First-principles data

At the DFT-PBEsol level, P on the Ni site at the (111) twin boundary in MnP-type NiSi (areal solute density 0.88 atoms/nm²) (remark: not checked against measurements) shows a segregation energy relative to the equivalent site in bulk NiSi (negative if bound), most stable site of -1.35 eV.